Formula  Space group  System  Theory  Remark  ΔE relative to the R3m ordered structure (38% unlike pairs) [meV per atom]
ordered Ga0.5Al0.5N  R3m  ordered, space group R3m, 50% unlike pairs  r²SCAN+rVV10  doubtful: it includes the strain energy of another functional's geometry  -0.805